Simulation summary

Formula & Functional & Mo-P bond length in the transition state (breaking bond) [Å] & ν_imag of the transition state (magnitude, slab frozen) [cm⁻¹] & net adsorbate charge at the transition state from Bader analysis [e] & ZPE difference between transition state and initial state [eV] \\
\hline
splitting of Mo(PF3)3* into Mo(PF3)2* and PF3* on the tetragonal MoSi2(112) surface with silicon as the outermost layer & rev-vdW-DF2 & 3.10 & 125 & -0.12 & -0.05 \\